Relaxed structures from a DFT study of one impact of a neutral 25 eV Br atom on a rearranged form of bare β-Si3N4(0001); incident along the normal, aimed at a point 0.1 Å from the highest Si atom, on a line that passes 0.10 Å from Si 0.6 Å below the top and 1.66 Å from N at the top

They can include metastable forms, forms that only their symmetry keeps from distorting, and reference structures, such as a clean host or a free molecule. Many lattices were held, and may come from another functional. Learned potentials proposed many of the starting structures, and made any amorphous part.

A slab after an impact (1 Br, 18 H, 60 N and 45 Si atoms, net moment 1 μB), relaxed in r2SCAN with the first 60 atoms held:
124
Lattice="-6.5791 11.3953 0 -13.1581 0 0 0 0 21.5" pbc="T T F"
H -2.251 0.976 2
H -6.299 1.361 2
H -11.187 1.461 2
H -8.83 4.775 2
H -12.878 5.159 2
H -4.608 5.26 2
H -15.409 8.573 2
H -6.299 8.957 2
H -11.187 9.058 2
H -8.612 1.866 2.36
H -13.816 2.727 2.36
H -3.89 3.005 2.359
H -15.191 5.664 2.36
H -7.236 6.525 2.36
H -10.469 6.803 2.359
H -8.612 9.463 2.36
H -13.816 10.323 2.36
H -17.048 10.602 2.359
N -4.386 0 3.197
Si -2.672 0.212 3.197
Si -5.427 1.379 3.197
Si -11.638 2.207 3.197
N -13.362 2.392 3.197
N -8.549 2.426 3.197
N -4.406 2.779 3.197
N -10.965 3.798 3.197
Si -9.251 4.011 3.197
Si -12.006 5.177 3.197
Si -5.059 6.006 3.197
N -15.128 6.225 3.197
N -6.782 6.191 3.197
N -10.985 6.577 3.197
N -4.386 7.597 3.197
Si -15.83 7.809 3.197
Si -5.427 8.975 3.197
Si -11.638 9.804 3.197
N -13.362 9.989 3.197
N -8.549 10.023 3.197
N -17.564 10.375 3.197
N -8.772 0 4.649
N -2.173 1.02 4.649
N -11.188 1.372 4.649
N -6.376 1.406 4.649
Si -8.099 1.591 4.649
Si -14.31 2.42 4.649
Si -3.908 3.586 4.649
N -2.193 3.799 4.649
N -8.752 4.818 4.649
N -12.955 5.205 4.649
N -4.609 5.171 4.649
Si -14.678 5.389 4.649
Si -7.731 6.218 4.649
Si -10.487 7.384 4.649
N -8.772 7.597 4.649
N -15.331 8.617 4.649
N -11.188 8.969 4.649
N -6.376 9.003 4.649
Si -8.099 9.188 4.649
Si -14.31 10.017 4.649
Si -17.066 11.183 4.649
Si -5.341 1.317 6.038
Si -15.852 7.792 6.048
N -10.91 11.349 5.986
Si -2.648 0.195 6.057
Si -11.718 2.197 6.122
N -13.414 2.464 6.114
N -4.396 2.757 6.072
N -10.963 3.745 6.136
Si -9.271 4.019 6.113
Si -5.126 5.97 6.111
N -15.139 6.221 6.095
N -6.836 6.243 6.118
N -10.968 6.603 6.127
N -4.377 7.519 6.086
Si -5.362 8.921 6.077
Si -11.654 9.835 6.064
N -13.373 10.042 6.109
N -17.512 10.353 6.118
N -8.436 2.447 6.158
Si -11.994 5.159 6.156
N -8.421 10.03 6.152
N -2.427 1.262 7.338
N -15.463 8.774 7.358
N -11.539 1.221 7.522
Si -3.868 3.608 7.523
N -9.002 5.047 7.473
N -4.89 4.988 7.489
N -11.179 9.065 7.506
Si -14.371 10.073 7.544
N -6.126 1.075 7.6
Si -7.787 1.696 7.626
Si -14.376 2.486 7.568
N -12.931 5.117 7.572
Si -14.609 5.459 7.552
Si -7.767 6.299 7.584
Si -10.455 7.445 7.576
N -6.165 8.722 7.632
Si -17.043 11.284 7.587
N -15.362 3.906 7.716
Si -7.84 9.294 7.66
N -8.722 0.168 7.786
N -8.725 7.746 7.826
Si -12.752 0.397 8.616
Si -6.034 4.184 8.573
N -7.5 3.028 8.698
Si -12.26 8.616 8.718
N -7.648 10.621 8.747
Si -4.873 1.351 8.815
Si -2.184 0.552 8.906
N -4.754 3.035 8.939
N -14.51 6.529 8.9
N -11.565 7.103 8.943
Si -15.323 8.019 8.921
Si -18.079 9.004 8.858
N -13.844 1.671 9.038
Si -8.477 4.397 8.991
N -7.08 5.504 9.017
N -13.745 9.291 9.016
N -17.987 10.692 8.981
Si -12.819 5.864 9.244
N -3.758 0.386 9.509
N -16.897 8.108 9.505
Br -9.928 4.284 10.579
N -12.753 5.132 10.718
